Computed values

We ran GGA-PBEsol on ZrAl2SrO6 in R32 (external pressure of 12 GPa) and found that its lattice constant a is 5.165 Å, its lattice constant c is 12.42 Å, its density is 5.708 g/cm³, its mean distance to the nearest neighbour is 1.919 Å, its shortest distance from O to its first shell of neighbours is 1.823 Å and its longest distance from O to its first shell of neighbours is 2.054 Å.
When Cs2AgYCl6 in P4/mmm is calculated with GGA-PBEsol, the lowest optical phonon at the zone centre (negative if imaginary) is 19.84 cm⁻¹.
When ordered InSe0.5S0.5 in Pmn21 (biaxial ε_∥ = -1.6%, (001) plane) is calculated with r²SCAN, the lattice constant a is 3.986 Å, the lattice constant b is 4.733 Å, the lattice constant c is 10.90 Å, the density is 5.502 g/cm³, the mean distance to the nearest neighbour is 2.571 Å and the shortest distance from Se to its first shell of neighbours is 2.644 Å.
When GaAl5P6 in P31m (biaxial ε_∥ = +1.6%, (0001) plane) is calculated with GGA-PBE, the volume is 21.4 Å³/atom.
We ran r²SCAN on Rb2CsScF6 in I4/m (-1.2% biaxial strain in the (110) plane) and found that its lattice constant c is 9.588 Å, its density is 3.798 g/cm³, its mean distance to the nearest neighbour is 2.258 Å, its shortest distance from Rb to its first shell of neighbours is 2.827 Å, its longest distance from Rb to its first shell of neighbours is 2.851 Å and its strain normal to the (110) plane is 1.265 %.
We ran LDA on ordered SrZr0.5Ti0.5O3 in Fm-3m and found that its static dielectric constant is 326.5.
When Sn3MgO4 in P4mm (external pressure of 1.5 GPa) is calculated with LDA, the computed smallest direct gap is 1.740 eV.
When Pb2ScZr in Pmmm is calculated with PET-OMat-S (machine-learned potential), the shear modulus (Hill average) is 12.25 GPa, the Young's modulus (Hill average) is 34.58 GPa, the highest zone-centre vibration of the computed cell is 203.8 cm⁻¹, the Poisson's ratio (Hill average) is 0.412, the longitudinal speed of sound in a polycrystal is 2.954 km/s and the transverse speed of sound in a polycrystal is 1.143 km/s.
We ran GGA-PBE on ordered Ge0.375Si0.625 in Amm2 (biaxial ε_∥ = -2%, (100) plane) (remark: doubtful: the gap is so narrow that the bands may be inverted) and found that its mean electron effective mass is 0.25 m_e.
We ran GGA-PBE on CsCl-type potassium bromide (at the lattice parameters of TlBr) and found that its computed band gap is 3.87 eV. As measured, unstrained KBr (phase not stated) has a band gap of 7.4 eV (single crystal, direct).
When VCr3TaN5 in Cm (+2.4% strain applied along the [010] axis) is calculated with SCAN, the computed band gap is 0.00 eV.
When manganese gallium nitride in Pm-3m (biaxial ε_∥ = +0.5%, (001) plane) is calculated with GGA-PBE, the density is 7.630 g/cm³, the mean distance to the nearest neighbour is 2.045 Å, the shortest distance from Mn to its first shell of neighbours is 1.881 Å, the longest distance from Mn to its first shell of neighbours is 1.896 Å and the strain normal to the (001) plane is -0.257 %.
When L11 NiCu in R-3m (-1% biaxial strain in the (0001) plane) is calculated with GGA-PBEsol, the volume is 10.6 Å³/atom.
We ran AM05 on TaVO5 in P21/m and found that its hole mass (harmonic mean over directions) is 2.497 m_e.
We ran GGA-PBE on Ga2Zn3O6 in R3m and found that its bulk modulus is 151 GPa.
When W3HfS4O4 in Cmmm (+1.5% biaxial strain parallel to (001), zero out-of-plane strain) is calculated with GGA-PBE, the density of states within about 0.4 eV of the Fermi level is 0.406 states/eV per atom, the energy relative to the unstrained cell is 8.325 meV/atom and the mean in-plane stress, positive in tension is 5.899 GPa.